First-principles data

We ran PBE on RbAgO (I4/mmm) (biaxial ε∥ = -1.5%, (001) plane) and found that its theoretical energy gap is 1.39 eV.